Calculated properties

According to BLYP, ordered Sr0.5Ca0.5Br (R-3m) (-3% uniaxial strain along [1-100]) has a DOS near EF (about ±0.2 eV) of 0.533 states/eV per atom, an average band velocity magnitude at EF of 3.296 10⁵ m/s, a strain energy of 2.111 meV atom⁻¹ and a uniaxial stress (+ tensile, − compressive) of -0.512 GPa.